1. monoclinic Cu₂MgSiTe₃S (space group Cm): r2SCAN+rVV10 and r2SCAN stiffness coefficient c44 33.0 GPa, stiffness coefficient c55 33.7 GPa, stiffness coefficient c66 15.6 GPa, stiffness coefficient c15 -0.1 GPa, stiffness coefficient c25 -0.1 GPa, stiffness coefficient c35 -1.2 GPa
2. orthorhombic Rb₂Li₅B₇O₁₄ (space group Ama2): DFT-r2SCAN stiffness coefficient c11 45.9 GPa, stiffness coefficient c12 10.7 GPa, stiffness coefficient c13 10.5 GPa, stiffness coefficient c22 130 GPa, stiffness coefficient c23 26.5 GPa, stiffness coefficient c33 181 GPa
3. orthorhombic HgBeS₂ (space group Pmn2₁): DFT-r2SCAN stiffness coefficient c11 102 GPa, stiffness coefficient c12 31.5 GPa, stiffness coefficient c13 49.6 GPa, stiffness coefficient c22 156 GPa, stiffness coefficient c23 65.1 GPa, stiffness coefficient c33 105 GPa
4. Mg3MnTe4 (space group Pmn21): r2SCAN+rVV10 and HSE06 stiffness coefficient c11 57.1 GPa, stiffness coefficient c12 33.2 GPa, stiffness coefficient c13 28.3 GPa, stiffness coefficient c22 57.1 GPa, stiffness coefficient c23 28.3 GPa, stiffness coefficient c33 63.8 GPa
5. junitoite (CaZn₂Si₂O₇·H₂O): DFT-r2SCAN stiffness coefficient c44 42.1 GPa, stiffness coefficient c55 47.9 GPa, stiffness coefficient c66 37.2 GPa
6. tetragonal Cd₄BeTe₅ (space group I4̄): r2SCAN+rVV10 and r2SCAN stiffness coefficient c16 6.3 GPa
7. monoclinic ZnBeTe₂ (space group Cm): r2SCAN+rVV10 and r2SCAN stiffness coefficient c46 -2.6 GPa
8. InTaO4 (space group Pnc2): DFT-r2SCAN stiffness coefficient c44 74.2 GPa, stiffness coefficient c55 62.6 GPa, stiffness coefficient c66 99.0 GPa